{"formula": "Zn-In compound ZnIn₄", "sg": "I4/mmm", "xc": "DFT (r2SCAN)", "electrons per atom (filled shells, Zn 3d)": 10, "band centre from the Fermi level (filled shells, Zn 3d) [eV]": -7.68, "electrons per atom (filled shells, In 5s)": 1.3, "band centre from the Fermi level (filled shells, In 5s) [eV]": -4.65, "electrons per atom (filled shells, In 5p)": 1.9, "band centre from the Fermi level (filled shells, In 5p) [eV]": -3.70}
{"formula": "Tm-Pt-Sn compound TmPt₂Sn", "sg": "P6₃/mmc", "xc": "DFT (r2SCAN)", "elastic constant (C11) [GPa]": 242, "elastic constant (C12) [GPa]": 135, "elastic constant (C13) [GPa]": 97.5, "elastic constant (C33) [GPa]": 206, "elastic constant (C44) [GPa]": 52.6}
{"formula": "SrTi4O8", "sg": "P-1", "xc": "r2SCAN+U", "elastic constant (C45) [GPa]": 0.7, "elastic constant (C46) [GPa]": 1.1, "elastic constant (C56) [GPa]": -6.6}
{"formula": "vanadium gallium nitride (V₃GaN)", "sg": "Pm3̄m", "xc": "DFT (r2SCAN)", "nearest neighbours (V–N) [Å]": 1.98, "nearest neighbours (V–Ga) [Å]": 2.80}
{"formula": "Ni-Rh-Pt compound Ni₂RhPt₈", "sg": "P1̄", "xc": "DFT (r2SCAN)", "mean Bader charge (Ni) [e]": 0.53, "mean Bader charge (Rh) [e]": 0.22, "mean Bader charge (Pt) [e]": -0.16}
{"formula": "Hf-Pd-Pt compound HfPd₆Pt", "sg": "P4/mmm", "xc": "DFT (r2SCAN)", "resistivity times mean free path along worst axis [×10⁻¹⁶ Ω m²]": 12.9}
{"formula": "Sc-Zr-Fe compound ScZrFe₄", "sg": "F4̄3m", "xc": "DFT (r2SCAN)", "magnetisation [T]": 0.92, "spin polarisation at Fermi level [%]": -19}
{"formula": "Zr₄C₂Sb", "sg": "Cmcm", "xc": "DFT (r2SCAN)", "interband ε2 (3 eV)": 15, "interband ε2 (5 eV)": 8.6}
{"formula": "CsNaZrS3", "sg": "Cmcm", "xc": "r2SCAN+rVV10", "electron effective mass [m_e]": 0.66}
{"formula": "LaMnRhGe2", "sg": "I-4m2", "xc": "DFT (r2SCAN)", "magnetic moment [μB/atom]": 0.00}
{"formula": "C₁₃H₁₉N₃O₅", "sg": "P2₁", "xc": "r2SCAN+rVV10", "volume [Å³/atom]": 8.3}
{"formula": "Ag2W2O7", "sg": "P-1", "xc": "r2SCAN + spin-orbit coupling", "valence spin splitting [meV]": 0.00, "valence spin splitting coefficient α [eV Å]": 0.00, "conduction spin splitting [meV]": 0.00, "conduction spin splitting coefficient α [eV Å]": 0.00}